When the magnesium lead mercury selenide Mg2PbHg4Se7 (R3m) (at 2 gigapascals) is calculated with DFT-PBEsol, the V/N is 28 Å³/atom.

When the gold aluminum selenide AuAlSe2 (R-3m) is calculated with vdW-DF2, the V/N is 25 Å³/atom.